{"compound": "gas-phase ion-pair formation e⁻ + Fe(CO)3(NCMe) → Fe(CO)3⁻ + MeCN⁺ + e⁻", "system": "NCMe: acetonitrile", "method": "PBE0-D3(BJ)//ωB97X-D3(BJ)", "remark": "not checked against measurements; a ground state's spin is unsure", "thermochemical reaction threshold ΔE(0 K) [eV]": 11.44}
{"compound": "process SiFCl₂Br(g) + e⁻ → SiFClBr(g) + Cl⁺(g) + 2e⁻", "method": "PBE0-D3(BJ)//ωB97X-D3(BJ)", "remark": "not checked against measurements", "thermochemical reaction threshold ΔE(0 K) [eV]": 17.59}
{"compound": "electron-attachment-induced cleavage of vapor-phase CCl₄ into neutral CCl₃ and the atomic chlorine anion", "method": "PBE0-D3(BJ)//ωB97X-D3(BJ)", "remark": "not checked against measurements", "thermochemical reaction threshold ΔE(0 K) [eV]": -0.75}
{"compound": "gas-phase dissociative electron attachment e⁻ + MgCp(SMe) → Mg(SMe)⁻ + Cp", "method": "ωB97M-V//ωB97X-D3(BJ)", "remark": "not checked against measurements", "thermochemical reaction threshold ΔE(0 K) [eV]": 2.18}
{"compound": "the gas-phase dissociative ionization e⁻ + Si(O)MeCl → SiOCl⁺ + CH3 + 2 e⁻", "method": "r2SCAN-D4//ωB97X-D3(BJ)", "remark": "not checked against measurements", "thermochemical reaction threshold ΔE(0 K) [eV]": 12.80}
{"compound": "the gas-phase dissociative ionization e⁻ + c-C4F6 → C4F5 (SMILES F[C]1C(F)=C(F)C1(F)F) + F⁺ + 2 e⁻", "system": "parent molecule: hexafluorocyclobutene", "method": "PBE0-D3(BJ)//ωB97X-D3(BJ)", "thermochemical reaction threshold ΔE(0 K) [eV]": 22.22}
{"compound": "gas-phase DI process e⁻ + AlF(OH)₂ → 2e⁻ + AlF(OH)⁺ + OH", "method": "CCSD(T)//ωB97X-D3(BJ)", "remark": "not checked against measurements", "thermochemical reaction threshold ΔE(0 K) [eV]": 13.44}
{"compound": "gas-phase ion-pair formation e⁻ + Hdmpd → CH3CCHC(CH2)CH3⁺ (rearranged) + CH3⁻ + e⁻", "system": "parent molecule: 2,4-dimethyl-1,3-pentadiene", "method": "r2SCAN-D4//ωB97X-D3(BJ)", "remark": "not checked against measurements", "thermochemical reaction threshold ΔE(0 K) [eV]": 9.85}
{"compound": "dissociative attachment process e + RhOF₂ → F + RhOF⁻ in the gas phase", "method": "CCSD(T)//ωB97X-D3(BJ)", "remark": "not checked against measurements; some of this molecule's thresholds have a large triples correction", "thermochemical reaction threshold ΔE(0 K) [eV]": 0.73}
{"compound": "the gas-phase ion-pair formation e⁻ + ZnCl(OSiH3) → Zn(OSiH3)⁺ + Cl⁻ + e⁻", "method": "ωB97M-V//ωB97X-D3(BJ)", "remark": "not checked against measurements", "thermochemical reaction threshold ΔE(0 K) [eV]": 9.62}
{"compound": "dissociative attachment process e + GaOBr → O + GaBr⁻ in the gas phase", "method": "CCSD(T)//ωB97X-D3(BJ)", "remark": "not checked against measurements", "thermochemical reaction threshold ΔE(0 K) [eV]": 2.90}
{"compound": "gas-phase dissociative ionization e⁻ + MgMeCl → MgCl + CH3⁺ + 2 e⁻", "method": "B2GP-PLYP-D3(BJ)//ωB97X-D3(BJ)", "remark": "not checked against measurements", "thermochemical reaction threshold ΔE(0 K) [eV]": 12.41}